Computed values

| Compound | Space group | Case | Theory | Remark | Result |
|---|---|---|---|---|---|
| ordered ZnSe0.8Te0.2 | I-4m2, No. 119 | biaxially strained by +1% in the (100) plane | HSE06 hybrid DFT | - | volume 24.6 Å³ per atom |
| InSBr | C2/m | - | HSE06+D3 | - | computed smallest direct gap 3.044 eV |
| Mg6InSn | P-6m2 | - | r2SCAN+D3(BJ) | - | energy of formation -0.13 eV per atom |
| intermetallic Ru2PtAl3 | Cmmm, No. 65 | - | HSE06 hybrid DFT | - | density of states within about 0.2 eV of the Fermi level 0.154 states/eV per atom; shear modulus (Hill average) 129.6 GPa; Young's modulus (Hill average) 326.1 GPa; Poisson's ratio (Hill average) 0.258; longitudinal speed of sound in a polycrystal 6.331 km/s; transverse speed of sound in a polycrystal 3.617 km/s |
| intermetallic Ti4CuAg | P4/mmm, No. 123 | keeping the Ti4AuAg lattice | MACE-MPA-0 (machine-learned potential) | - | lowest optical phonon at the zone centre (negative if imaginary) 69.02 cm⁻¹ |
| ordered VMo0.5W0.5O5 | P-4, No. 81 | - | LDA+SOC | not the ground state | net moment 0.12 μB per atom |
| ZrVS3Se | P3m1 | on the lattice of ZrSnS3Se | r2SCAN+rVV10 | - | density of states within about 0.2 eV of the Fermi level 0.341 states/eV per atom; spin polarisation near the Fermi level 83.52 %; largest spin moment on one atom 1.448 μB |
| Zr3Ti2NbN6 | C2/m | - | r2SCAN meta-GGA | - | density 6.832 g/cm³; mean distance to the nearest neighbour 2.194 Å; lattice constant a 9.952 Å; lattice constant b 4.464 Å; lattice constant c 6.301 Å; β of the conventional cell 108.4 ° |